DFT results

Compound & Space group & Case & Theory & Intermediate principal value of the double-force tensor [eV] & Greatest principal value of the double-force tensor [eV] \\
\hline
NiSi & Pnma, orthorhombic & off-center substitutional N on the Ni site, MnP structure, 96-atom host supercell & r2SCAN meta-GGA & -0.2 & 9.9 \\